Simulation summary

HfNAt [No. 59] by r2SCAN+rVV10 → energy cost of exfoliation per unit area (ΔE_exf) 17.6 meV Å⁻², energy cost per atom of exfoliating a layer 45 meV per atom, ionization potential (IP) of the isolated layer 5.34 eV, electron affinity EEA of the free-standing monolayer 3.76 eV
Ti3SIBr6 [P3m1] by r2SCAN+U+rVV10 → energy cost of exfoliation per unit area (ΔE_exf) 12.7 meV Å⁻², energy cost per atom of exfoliating a layer 57 meV per atom, exfoliation energy relative to a lower-energy bulk stacking 13.2 meV Å⁻², vacuum potential jump across the isolated layer 0.32 eV
bismuth nickel telluride (BiNi2Te2) [No. 166] by r2SCAN+rVV10 → energy cost of exfoliation per unit area (ΔE_exf) 41.3 meV Å⁻², energy cost per atom of exfoliating a layer 107 meV per atom, monolayer DOS at EF 1.16 per eV per atom, single-layer work function Φ 4.94 eV, monolayer thickness excluding van der Waals radii 5.77 Å
Cu(H2PO2)2 [P21/c] by r2SCAN+rVV10 → energy cost of exfoliation per unit area (ΔE_exf) 15.8 meV Å⁻², energy cost per atom of exfoliating a layer 23 meV per atom, ionization potential (IP) of the isolated layer 5.57 eV, electron affinity EEA of the free-standing monolayer 3.68 eV, monolayer total magnetic moment 1 μB per formula unit
CaHBr [P4/nmm] by r2SCAN+rVV10 → energy cost of exfoliation per unit area (ΔE_exf) 17.1 meV Å⁻², energy cost per atom of exfoliating a layer 42 meV per atom, ionization potential (IP) of the isolated layer 7.11 eV, electron affinity EEA of the free-standing monolayer 2.44 eV, monolayer thickness excluding van der Waals radii 5.32 Å
PtS2O6F2 [P-3] by r2SCAN+rVV10 → energy cost of exfoliation per unit area (ΔE_exf) 12.3 meV Å⁻², energy cost per atom of exfoliating a layer 24 meV per atom, exfoliation energy relative to a lower-energy bulk stacking 12.6 meV Å⁻²
LiBiO2 [P4/nmm] by r2SCAN+rVV10 → energy cost of exfoliation per unit area (ΔE_exf) 25.3 meV Å⁻², energy cost per atom of exfoliating a layer 37 meV per atom, ionization potential (IP) of the isolated layer 4.51 eV, electron affinity EEA of the free-standing monolayer 2.89 eV
sodium zirconium iodide (Na2ZrI6) [No. 148] by r2SCAN+rVV10 → energy cost of exfoliation per unit area (ΔE_exf) 11.3 meV Å⁻², energy cost per atom of exfoliating a layer 63 meV per atom, ionization potential (IP) of the isolated layer 6.82 eV